First-principles data

| formula | case | functional | remark | result |
|---|---|---|---|---|
| amorphous SiC:H dielectric whose H atomic fraction is 42% (represented by Si40C44H60) | reaction Si-CH3 + NH3 → Si-NH2 + CH4 of one molecule with one Si-CH3 bond, at one typical 1.89 Å bond of the attacked SiC4 unit, leaving-group C attached to 3 H and 1 Si, its other bonds at 104°, 109° and 122° to this one | rev-vdW-DF2 on r²SCAN+rVV10 geometries | barely checked against measurements; the glass is a bond-switching model; probably about 0.2 eV too low, to judge by coupled cluster on molecules | relative TS energy ΔETS (w.r.t. the gas-phase reactant and guest-free glass) 2.38 eV; activation energy Ea from the lowest-energy pre-reaction state at the bond 2.68 eV |
| isolated neutral Zn–In diatomic system | lowest-energy state found, with respect to the isolated atoms | scalar-relativistic MP2 | not checked against measurements | pair interaction energy at an interatomic distance of 2.4 Å 0.021 eV; pair interaction energy at an interatomic distance of 2.6 Å -0.039 eV |
| NH2/NH-terminated amorphous Si3N4 (4.3 NH2/nm², 4.3 NH/nm²) | reaction [C2H3O2]* + Ru(acac)3 → acac* + [C2H3O2]Ru(acac)2 (Ru(acac)3 = tris(acetylacetonato)ruthenium) at a full inhibitor layer of acetic acid (bound by AcOH + NH2* → C2H3O2* + NH3; 4.3 per nm²), 1.16 nm² slab cell, gas phase at 10 Pa | transition-state theory on HSE06-D3(BJ)//r²SCAN+rVV10 | not checked against measurements; crowded by its periodic images; from a constrained structure, not a true saddle; its edge-sharing tetrahedra may be unusually reactive; one patch of a glass that a learned potential made; the final products' energy is unknown; the slab has a lower form; with estimated vibrations | log10 of the site-normalized net reaction rate in s⁻¹ at 150 °C, with competing channels neglected -46.4; log10 of the site-normalized net reaction rate in s⁻¹ at 250 °C, with competing channels neglected -38.2; log10 of the site-normalized net reaction rate in s⁻¹ at 350 °C, with competing channels neglected -32.7 |
| α-cristobalite SiO2(101) with 4.9 Q³ silanols/nm² | C atom (in C6H15O3Si; bonded to 3 H and C; one of 3 alike) of the adsorbed product of the step O-H* + Si(OEt)4 → O-Si(OEt)3* + EtOH, adsorbate coverage of 0.61 per nm² | r²SCAN+rVV10 | the product may have lower forms | C–H bond length 1.09 Å; bond length d(C-C) 1.51 Å; height relative to the topmost heavy atom of the surface before adsorption 1.4 Å |
| Mo(110), with half a layer of O in threefold hollows (2×1) | intact adsorbed MoO2Cl2, coverage 0.89 per nm² | r²SCAN on r²SCAN+rVV10 geometries | partly dissociated, with a bond stretched by over 18% | WF after adsorption 5.62 eV |
| the reaction Ru(EtCp)2* → Ru(cyclo[C(CHCH3)CHCHCHCH])(EtCp)* + H* on Ru(0001) precovered with 7.5 O per nm² | 1.59 nm² cell | rev-vdW-DF2 | this method missed its lab check on clean surfaces' barriers; the barrier may be too high, as the path starts above the reactants' lowest state | activation barrier relative to the adsorbed reactant 0.89 eV; transition-state energy relative to that on the clean surface, both referenced to the gas phase 0.63 eV |
| hydroxylated monoclinic HfO2(-111) with 2.3 terminal and 2.3 bridging OH/nm² | reaction O-H* + HfCp(NMe2)3 → O-Hf(C5H5)(NMe2)2* + HNMe2 (first ligand exchange), A = 1.31 nm² per surface cell | ωB97M-V//r²SCAN+rVV10 | not checked against measurements | pre-reaction adsorption energy, negative when bound -1.51 eV; energy of the separated products relative to the separated reactants, at the best site found -3.35 eV |
| ionizing electron–GeH(OH)3 collision in the gas phase that yields the GeH(OH)2 cation, a neutral OH fragment and 2 free electrons | - | CCSD(T)//ωB97X-D3(BJ) | not checked against measurements | minimum energy thermochemically required for the reaction at 0 K 12.03 eV |